| compound | system | functional | remark | 0/-2 CTL referenced to the VBM of amorphous HfSiO4 [eV] | trap depth below the conduction band of amorphous HfSiO4, 0/-2 transition [eV] |
|---|---|---|---|---|---|
| interstitial oxygen near the HfSiO4/Si(001) heterointerface | 0.5 Å into the Si from interface 2, lower (001) face of Si against HfSiO4, bonded to 3 Si at charge +2 and to 2 Si at charge -2 | HSE06 hybrid DFT | one site in one model; one charge is only metastable; its rebonding leaves an atom further out short of a bond; this method missed its lab check | 5.70 | 0.20 |